A Cl dopant on an O site (Cl<sub>O</sub>) (site 2 of 8) in monoclinic AlGa<sub>3</sub>O<sub>8</sub>Si (Cm, no. 8) (1 in 16) was studied in optB86b-vdW (remark: doubtful: it includes the strain energy of another functional's geometry), where its substitution energy equals 5.5 eV.